With r²SCAN, we obtain for CaBaB2O5 (P21/c) (remark: has imaginary modes; without LO-TO splitting) a highest optical phonon frequency at Γ of 1471 1/cm.